Simulation summary

With r²SCAN ΔSCF on r²SCAN+rVV10 geometries, we obtain for a surface Hf atom (bonded to 6 O, and to N of the adsorbate; 3.1 Å below the adsorbate-free surface's top heavy atom) beside intact adsorbed benzotriazole on non-crystalline HfO<sub>2</sub> carrying 6.7 OH per nm² of surface (adsorbed at an areal density of 0.84/nm²) (remark: its lab check passed, but had no case like this; one small patch, and a learned potential made the glass; its calibration, in a metal, may not carry over; less sure for a transition metal in a compound) a Hf 4f7/2 binding energy (referenced to the vacuum level of the adsorbate-free surface, calibrated to one measured line) of 20.84 eV.